Simulation summary

Calculations on a Cl atom (in Cl3Ti; bonded to Ti, and to Mo of the surface) of the adsorbed product of the step TiCl4 → TiCl3* + Cl* on O-covered Mo(110) (0.50 ML, threefold sites, 2×1) (adsorbed at a surface density of 0.89 × 10¹⁴ per cm²) with r²SCAN ΔSCF on r²SCAN+rVV10 geometries (remark: its lab check passed, but had no case like this; the product may have lower forms) yield a core-level Cl 2p3/2 binding energy (from the Fermi level, calibrated to one measured line) of 198.77 eV.
Calculations on monoclinic CoGe (C2/m) (r2SCAN-relaxed structure, b < c < a) with LAK + Boltzmann transport with a constant mean free path (remark: the same calculation in r2SCAN missed its lab check; so anisotropic that a polycrystal's value can lie far from the mean) yield an ordinary weak-field Hall coefficient at 295 K (negative if electron-like) (averaged over directions) of 0.430 ×10⁻¹⁰ m³/C.
With transition-state theory with Eckart tunneling on PW6B95-D3(BJ)//ωB97X-D3(BJ), we obtain for the formation of TaI4 and HI from TaI5 and a free H atom via gas-phase abstraction (remark: not checked against measurements; strong spin-orbit coupling is left out) a log10 of the rate constant in cm³ molecule⁻¹ s⁻¹ (100 °C, high-pressure limit) of -9.3, a log10 of the rate constant in cm³ molecule⁻¹ s⁻¹ (200 °C, high-pressure limit) of -9.4, a log10 of the rate constant in cm³ molecule⁻¹ s⁻¹ (300 °C, high-pressure limit) of -9.4 and a log10 of the rate constant in cm³ molecule⁻¹ s⁻¹ (400 °C, high-pressure limit) of -9.4.
Calculations on the reaction Hf(NMe2)4 → C8H23HfN4* + H* (by C-H scission; Hf(NMe2)4 = tetrakis(dimethylamido)hafnium) at a full inhibitor layer of diethyl sulfide (bound by Et2S → C2H5S* + C2H5*; 2.7 per nm²), less one molecule per cell, on pristine W(110) (lateral cell area: 1.48 nm²) with r²SCAN+rVV10 (remark: an unconfirmed saddle; the inhibitors move aside, over an unknown barrier) yield a reacting C-H distance at the transition state of 1.55 Å, a reacting H-W distance at the transition state of 1.82 Å and a reacting C-W distance at the transition state of 2.59 Å.
With ωB97M-V//ωB97X-D3(BJ), we obtain for the gas-phase dissociation ZnMe(OAc)⁻ → ZnMe⁻ + OAc (remark: not checked against measurements; the ion is at best metastable) a dissociation energy at 0 K of 3.76 eV.
Calculations on COH(ads) on IrAl(110) with Al/Ir termination with RPBE//rev-vdW-DF2 (remark: the same calculation in rev-vdW-DF2 missed its lab check) yield a formation energy (against CH4(g), H2O(g) and H2(g)) of 1.93 eV.
Calculations on phenol adsorbed on α-cristobalite SiO2(101) with 4.9 single silanols per nm² (coverage 0.61 per nm², intact) with HSE06-D3//r²SCAN+rVV10 (remark: the same calculation in r2SCAN+rVV10 missed its lab check) yield an adsorption energy (negative if bound) of -0.95 eV.
Calculations on HF2⁻-induced Si–O scission of Si(NH2)(OH)2-OSiH3 (SiON cluster model) in water (3 additional explicit water molecules, 1 M etchant, associative pathway, not the lowest path found) with r²SCAN-D4/SMD//B3LYP-D4 (remark: this method missed its lab check) yield a Gibbs energy barrier at 25 °C (largest rise from the reactants or any minimum reached first) of 73.3 kJ/mol.
Calculations on a 2-atom Co cluster on bare β-Mo2N(001) (lowest form found, unreacted with the surface) with r²SCAN+rVV10 (remark: this method missed its lab check; rests on an intact structure that is metastable against reacting with the surface; the slab's magnetism may be an artefact; its magnetic state differs between methods; the reference is hcp Co, though this method puts fcc lower) yield an energy per atom relative to the bulk metal of 1.15 eV.
Calculations on a lone Mo adatom at a square-microfaceted A step on Cu(111) with transition-state theory on r²SCAN+rVV10 (remark: this method missed its lab check on barriers; the adatom is metastable, as it's lower once it enters or rearranges the surface; only a scale, as the barrier is under 3 kT) yield a rate per path of hopping on the terrace (25 °C) of 1.9e+11 s⁻¹, a rate per path of hopping on the terrace (100 °C) of 2.7e+11 s⁻¹, a rate per path of hopping on the terrace (250 °C) of 4e+11 s⁻¹ and a rate per path of hopping on the terrace (400 °C) of 5e+11 s⁻¹.
With LDA on r²SCAN+rVV10 geometries, we obtain for Ta in place of Hf paired with N in place of O at the 180° domain wall on (010) in polar orthorhombic (Pca21) Hf0.5Zr0.5O2 (one defect pair of net charge 0 per 53 Å² of wall, located at (0, 0, 0) and (0.25, -0.25, 0.25) of the non-polar parent cell, 3-coordinate oxygen site, cation species alternating plane by plane along c, tetragonal pattern conserved, polar layers in registry) (remark: not checked against measurements) a size of its energy difference between the two domains of 0.414 eV.
Calculations on a surface Al atom (bonded to 4 O; 1.7 Å below the surface's top heavy atom; one of 7 alike) of hydroxylated α-Al2O3(0001) (5.1 terminal OH/nm², 5.1 bridging OH/nm²) with r²SCAN ΔSCF on r²SCAN+rVV10 geometries yield a core-level Al 2p3/2 binding-energy shift (relative to the substrate's own line) of -0.37 eV, an initial-state part of the Al 2p3/2 shift (relative to the substrate's own line) of -0.87 eV and a final-state (screening) part of the Al 2p3/2 shift (relative to the substrate's own line) of 0.50 eV.
Calculations on the Ne–In pair (neutral atoms, isolated) (lowest state found, E_int/Vnn, with Vnn the nuclear repulsion energy) with scalar-relativistic r²SCAN (remark: not checked against measurements) yield a screening function (1.1 Å apart) of 0.00874, a screening function (1.2 Å apart) of 0.00601, a screening function (1.3 Å apart) of 0.00413, a screening function (1.4 Å apart) of 0.00284, a screening function (1.5 Å apart) of 0.00197 and a screening function (1.6 Å apart) of 0.00138.
Calculations on the reaction Al* + F* + Si(CH3)3(OCH3)(g) → Al(OCH3)* + SiF(CH3)3(g) at a top Al atom (originally bonded to 4 F and 2 O) on glassy AlOF (restructured surface, 1.39 nm² supercell) with HSE06-D3(BJ)//r²SCAN+rVV10 (remark: not checked against measurements; one site of one small amorphous model) yield a reaction energy of the ligand's uptake of -0.49 eV.
With PBE0-D3(BJ)//ωB97X-D3(BJ), we obtain for the splitting of a free WOI2 molecule into neutral WOI and I fragments (remark: not checked against measurements) a bond dissociation energy at 0 K of 3.39 eV.
Calculations on the etch step *Ti + *OH + HCl(g) → *Ti-Cl + H2O(g) (HCl turning OH into H2O; once the site has reacted with 1 HCl) on bare rutile TiO2(110) (1.15 nm² cell) with HSE06-D3(BJ)//r²SCAN+rVV10 (remark: not checked against measurements; a better way to the gas may need less; no saddle was found; sensitive to the slab's thickness) yield an overall barrier (largest rise from any state to a later one, desorption included) of 1.86 eV.
Calculations on a Cl atom (in Cl2Ge; bonded to Ge) of reacted GeCl4 (split into Cl3Ge (on Ni and Si) and Cl (on Si)) on clean NiSi(010) (Pnma setting, b the shortest axis) (adsorbed at a surface density of 0.89 × 10¹⁴ per cm²) with r²SCAN ΔSCF on r²SCAN+rVV10 geometries (remark: not checked against measurements; the thin slab distorts; the surface is metastable, as it has a lower form; other products may be lower) yield an initial-state part of the Cl 2p3/2 shift (relative to Cl bonded to Ge in gaseous GeCl4, after adding the adsorbate-free surface's work function) of -0.52 eV.
With HSE06 on r²SCAN+rVV10 geometries, we obtain for wurtzite-structure Al0.83Sc0.17N with 50% of its cation sites occupied by Ga (unstressed, one Ga24Al16Sc8N48 SQS, uniform polarity inversion across the flat-layer hexagonal state) a computed band gap (at the transition state) of 3.31 eV.
With harmonic transition-state theory on RPBE//rev-vdW-DF2, we obtain for the reaction cyclo[C(C(CH2)(CH3))CHCHC(CH3)CHCH]* → cyclo[C(C(CH)(CH3))CHCHC(CH3)CHCH]* + H* on Ru(10-11) a log10 of the forward rate constant in s⁻¹ (200 °C) of 9.7, a log10 of the forward rate constant in s⁻¹ (300 °C) of 10.4, a log10 of the forward rate constant in s⁻¹ (400 °C) of 10.8, a log10 of the backward rate constant in s⁻¹ (300 °C, per site at unit coverages) of 7.4 and a log10 of the reaction probability per collision from the gas (300 °C) of 0.0.
With DD-r²SCAN, we obtain for a titanium atom occupying a hafnium lattice site in baddeleyite-type HfO2 (ground-state structure at each charge state q) (remark: not checked against measurements) a transition level above valence band (0/-1) of 4.09 eV, a pressure coefficient of the transition level's height above the valence band (0/-1) of 29 meV/GPa and a pressure coefficient of the transition level's depth below the conduction band (0/-1) of -21 meV/GPa.
With GGA-PBEsol, we obtain for interfacial P at coincident Mo(001)/TiN(001) (Γ = 1/0.79 atoms/nm², 8:9 interface supercell, twisted by 45°, TiN lattice strained -0.7% and -0.7%) (remark: the same calculation in r2SCAN missed its lab check; an idealized interface, with no sites tried inside the TiN) a Rice-Wang change in the work of separation per solute atom (negative if embrittling) (solute on the TiN fracture surface) of 2.64 eV.
With r²SCAN, we obtain for an O atom (bonded to 2 In and 2 Zn; 3.39 Å from the defect) at an O vacancy (charge 0; the missing O was bonded to 3 In; nearest metals In at 1.8 Å, In at 1.9 Å, In at 2.3 Å, Ga at 3.2 Å and Zn at 3.6 Å) in a-InGaZnO4 at a low density of 4.75 g/cm³ (remark: not checked against measurements; a learned potential made the glass; with the core hole its sign may differ) an initial-state O 1s binding-energy shift (relative to its element's mean in the defect-free film) of -0.18 eV and an initial-state O 1s binding-energy shift (relative to the same atom without the defect) of -0.06 eV.
Calculations on polar orthorhombic HfO2 (space group 29) with cation-site La at 6.25% and compensating O vacancies on 1.56% of the O sublattice ((111)-oriented film, ε = +2% (biaxial), one Hf30La2O63 special quasirandom structure, monodomain, x1 along the long cell axis, x3 along P referenced to fluorite) with r²SCAN+rVV10 (remark: not checked against measurements) yield a piezoelectric constant d33,f of a clamped film (along its normal) of -1.73 pm/V.
With PBEsol on r²SCAN+rVV10 geometries, we obtain for a free-standing (011) film of 5 cation layers cut from non-polar orthorhombic (Pbcn) ZrO2 (indexed on a 5.0 × 5.6 × 5.2 Å cell, bare) (remark: not checked against measurements) an energy of the crystal that it was cut from relative to the bulk monoclinic (P21/c) phase of 159.5 meV per cation.